Hf3Nb2O10 in I4/mmm, +2.4% (001) biaxial strain / r2SCAN (remark: doubtful: two programs disagree under PBEsol) / E(ε) − E(0) 22.82 meV per atom
Al2GaO6Sc in R3 / PBEsol / elastic tensor component C33 342.2 GPa / elastic tensor component C44 96.06 GPa / polycrystalline Poisson's ratio ν (Hill average) 0.291 / polycrystalline longitudinal sound velocity 8.766 km/s / polycrystalline transverse sound velocity 4.761 km/s / θ_D from elastic constants 744.5 K
F5K2V in C2/m / PBE+U / ΔE_f -3.2 eV/atom
Ga4SSeTe2 in P3m1 / MACE-MPA-0+D3(BJ) (machine-learned potential) / ΔE_f -0.5 eV/atom